Computed values

Formula & Symmetry & Method & Remark & Mixing energy relative to CrCo4 and CrNi4 in the I4/m structure [meV/atom] \\
\hline
CrCoNi3 & Cm & mBEEF & doubtful: it includes the strain energy of another functional's geometry & -4.845 \\
CrCo2Ni2 & C2/m & LDA (VWN) & doubtful: it includes the strain energy of another functional's geometry & 34.36 \\